Calculated properties

trigonal InLiMo₃O₈ in P3m1, trigonal, point defect Mg_In, Δμ at the growth limit of lowest defect ΔH_f; r²SCAN with HSE06 band edges (remark: further charges may be stable); formation energy with the Fermi level at midgap: 0.55 eV
tetragonal IrLa₄ in I4₁/amd, tetragonal, iridium-193 Mössbauer spectra; DFT-r2SCAN; nuclear quadrupole splitting of Ir: -8.41 mm/s; principal EFG component V_zz at the Ir site: -54.5 ×10²¹ V/m²; η_Q(Ir): 0.00